Computed values

formula & case & method & remark & result \\
\hline
metathesis reaction SiBr₄ + BH₃ → SiHBr₃ + BH₂Br in the gas phase & - & PBE0-D3(BJ)//ωB97X-D3(BJ) & not checked against measurements & H(products) − H(reactants) at 298 K -12.0 kJ mol⁻¹ \\
gas-phase reaction Ir(EtCp)(C2H4)2 + NH3 → Ir(NH2)(C2H4)2 + EtCpH & - & ωB97M-V//PBE0-D3(BJ) in PySCF & not checked against measurements & molar enthalpy of reaction, Δ_rH_m, at 298 K 225.3 kJ mol⁻¹ \\
the gas-phase reaction MgF2 + H2O → MgF(OH) + HF & - & r2SCAN-D4//PBE0-D3(BJ) & not checked against measurements & molar enthalpy of reaction, Δ_rH_m, at 298 K 58.0 kJ mol⁻¹ \\
gas-phase reaction CoCp(CO) + HOSiH2OSiH2OH → CoH(OSiH2OSiH2OH)Cp(CO) & second reactant: a molecular model of a pair of neighbouring silanols; surface modeled: silica & r2SCAN-D4//ωB97X-D3(BJ) & not checked against measurements & H(products) − H(reactants) at 298 K -35.1 kJ mol⁻¹ \\
gas-phase reaction TiCl₄ + N₂H₄ → Ti(NH₂NH)Cl₃ + HCl & - & PW6B95-D3(BJ)//ωB97X-D3(BJ) & the same calculation in ωB97M-V missed its lab check on transition metals' reaction enthalpies & H(products) − H(reactants) at 298 K 0.9 kJ mol⁻¹ \\
gas-phase reaction SiF3I → SiF3 + I & - & r2SCAN-D4//PBE0-D3(BJ) & - & 298 K enthalpy of reaction 316.5 kJ mol⁻¹ \\
gas-phase reaction MoF₆ + HI → MoF₅I + HF & - & CCSD(T)//ωB97X-D3(BJ) & the same calculation in ωB97M-V missed its lab check on transition metals' reaction enthalpies & H(products) − H(reactants) at 298 K 27.3 kJ mol⁻¹ \\
addition MoO₂Br₂(g) + SiH₄(g) → MoO(SiH₃)(OH)Br₂(g) & - & PBE0-D3(BJ)//ωB97X-D3(BJ) & not checked against measurements & H(products) − H(reactants) at 298 K 26.2 kJ mol⁻¹ \\
gas-phase reaction Al(C2H5)2(MeCp) → Al(C2H5)2 + MeCp & - & r2SCAN+rVV10//PBE0-D3(BJ) & not checked against measurements & 298 K enthalpy of reaction 313.7 kJ mol⁻¹ \\
gas-phase ligand exchange Cu(P(CH3)3)Cp + AlH3 → CuH(P(CH3)3) + AlH2Cp & - & r2SCAN-D4//ωB97X-D3(BJ) & not checked against measurements & H(products) − H(reactants) at 298 K 36.4 kJ mol⁻¹ \\
gas-phase reaction CH3CH(CH3)NCHCH3 → CH3CHCH3 + CH3CHN & - & PBE0-D3(BJ) & not checked against measurements & 298 K enthalpy of reaction 299.4 kJ mol⁻¹; entropy change on reaction at a temperature of 298 K and a pressure of 1 bar 201 J/(mol K) \\
metathesis reaction Ga(CH₃)₃ + AlI₃ → Ga(CH₃)₂I + Al(CH₃)I₂ in the gas phase & - & PBE0-D3(BJ)//ωB97X-D3(BJ) & not checked against measurements & H(products) − H(reactants) at 298 K -28.9 kJ mol⁻¹ \\